Cu2RhBa(11-20) [#160], d_slab = 8.6 Å by r2SCAN+SOC -> electronic density of states near the Fermi level (within about 0.2 eV) 0.503 states/eV per atom
Ti2Te3 [C2/m], (010) surface, 7.5 Å film by r2SCAN meta-GGA -> EA 4.4 eV
IrSr2Ge [#38], neutral iridium-site vacancy, pure-element reservoirs, 32-atom supercell by DFT (PBEsol) -> E_f 0.7 eV
Al5ScN6(10-10) [#157], d_slab = 4.8 Å by GW (G0W0@r2SCAN) -> calculated direct gap Eg,dir 4.430 eV
InZn2AgSr(100) [#44], d_slab = 8.7 Å by r2SCAN+SOC -> WF 3.4 eV
Ge2SbTe4(110) [#12], d_slab = 11.6 Å by r2SCAN+SOC -> WF 4.6 eV
Al6ZrSc2 [#191], neutral aluminum on the zirconium site, 54 atoms/cell by HSE06 hybrid DFT -> electronic density of states near the Fermi level (within about 0.4 eV) 0.282 states/eV per atom
AlMn2Mo [#123] by DFT (PBEsol) -> ΔHf -0.2 eV atom⁻¹